Within PET-OMat-S+D3(BJ) (machine-learned potential), COTe (space group No. 160) (remark: without LO-TO splitting) is found to have an ω_max(Γ) of 1952 cm^-1.
ordered Sc0.5In0.25Al0.25N (space group No. 166) (ε_[0001] = +1%, uniaxial) was studied in DFT (PBEsol), where its total energy per atom referenced to zero strain equals 1.268 meV/atom and its σ (uniaxial, tension positive) equals 3.853 GPa.
TaIrCuAl (space group No. 216) was studied in PET-OMAD-S (machine-learned potential), where its V/N equals 14 Å³ per atom.
Within TASK, Sc5InN6 (space group No. 47) is found to have a computed electronic band gap of 1.3 eV.